Simulation summary

HSE06 hybrid DFT predicts that a (001)-oriented orthorhombic InRuZr surface (Cmcm) (t$_{film}$ = 11.0 Å) (remark: doubtful: it includes the strain energy of another functional's geometry) has a γ$_{surf}$ of 1.75 J m⁻².

DFT (PBEsol) gives the (110) surface of Ag2F5 (C2/c) (9.6 Å film) a γ$_{surf}$ of 0.26 J m⁻².

r2SCAN meta-GGA gives a (100)-oriented orthorhombic Hg$_{3}$SSe$_{2}$ surface (Cmc2$_{1}$) (t$_{film}$ = 19.2 Å) a γ$_{surf}$ of 0.16 J m⁻².

r2SCAN meta-GGA predicts that a (0001)-oriented rhombohedral Mo$_{2}$Ta$_{5}$ surface (R-3m) (t$_{film}$ = 13.0 Å) has a γ$_{surf}$ of 3.47 J m⁻².